{"compound": "Mn on an Al site at the Al-terminated θ-CuAl2(001)/N-terminated WC-type TaN(0001) coincidence interface", "system": "one solute atom per 1.08 nm², matched at 3:15 surface cells, rotated by 15°, TaN strained by 0.1% and -3.7%", "method": "r2SCAN meta-GGA", "remark": "not checked against measurements; an idealized interface, with no sites tried inside the TaN; may depend strongly on the coverage; the conductor would break within itself first; the fracture surfaces are metastable", "free surface segregation energy, bulk CuAl2 substitutional site → CuAl2 fracture surface (negative when surface-bound) [eV]": -0.71}